Computed values

crystal, symmetry, theory, VRH shear modulus G [GPa], aggregate Young's modulus Y (VRH) [GPa], elastic stiffness constant C11 [GPa], elastic stiffness constant C12 [GPa], elastic stiffness constant C13 [GPa], elastic stiffness constant C33 [GPa]
CaAl2Cu4, I4/mmm, PET-OMAD-S (machine-learned potential), 45.01, 116.6, 169.8, 76.09, 41.41, 197.5
CsMgSbCl6, P312, PET-OMat-S (machine-learned potential), 5.40, 14.36, 27.11, 14.96, 8.99, 14.95